Computed values

r2SCAN predicts that Mg on Hf's site next to Ti on Hf's site in monoclinic HfO2 (P21/c) (net spin 1 μB at charge -1 and 0 μB at charge -2) (remark: one charge is never the lowest (negative U); such values missed their lab check) has an effective phonon energy ħΩ in charge state -1, along the -1/-2 configuration coordinate of 22 meV, a ΔE_rel at q = -2, initial geometry q = -1 of 1.06 eV, a Huang–Rhys factor on the q = -2 potential energy surface, starting from the q = -1 structure of 28, an effective phonon energy ħΩ in charge state -2, along the -1/-2 configuration coordinate of 31 meV and a free-to-bound emission linewidth at 0 K (electron capture in charge state -1) of 0.56 eV.